First-principles data

Neutral v$_{\mathrm{Cl}}$ in Cs$_2$ThCl$_6$ in P-3m1 (27-atom supercell, referenced to the pure elements) was studied in PBEsol, where its ΔE$_f$ equals 4.35 eV.
Within r2SCAN+D3(BJ), Sn$_4$PtS$_5$Se$_5$ in Cm is found to have a formation energy from the elements of -0.50 eV/atom.